With DFT-PBEsol, we obtain for ZnCd2S3 in #36 an average distance d_avg from Cd to the 4 nearest atoms of 2.525 Å.
With DFT-PBEsol, we obtain for ordered Pb3Cd0.5Hg0.5SeTe3 in #44 an average distance d_avg from Cd to the 4 nearest atoms of 2.888 Å.
Calculations on CdHg3SeTe3 in Cm with DFT-r2SCAN yield an average distance d_avg from Cd to the 4 nearest atoms of 2.788 Å and an average distance d_avg from Hg to the 4 nearest atoms of 2.812 Å.
With DFT-r2SCAN, we obtain for ordered Zn0.2Cd0.8S0.8Se0.2 in #8 an average distance d_avg from Cd to the 4 nearest atoms of 2.562 Å and an average distance d_avg from Zn to the 4 nearest atoms of 2.396 Å.
With DFT-PBE, we obtain for Cd2P2O7 in #12 an average distance d_avg from Cd to the 4 nearest atoms of 2.290 Å.
Calculations on ordered Zn0.5Cd0.5In2Se4 in #5 with DFT-PBEsol yield an average distance d_avg from Cd to the 4 nearest atoms of 2.636 Å and an average distance d_avg from Zn to the 4 nearest atoms of 2.469 Å.
With DFT-PBEsol, we obtain for Mg5CdSeTe5 in #8 an average distance d_avg from Cd to the 4 nearest atoms of 2.771 Å and an average distance d_avg from Mg to the 4 nearest atoms of 2.758 Å.
Calculations on Zn3CdHg2S6 in #1 with DFT-r2SCAN yield an average distance d_avg from Cd to the 4 nearest atoms of 2.532 Å.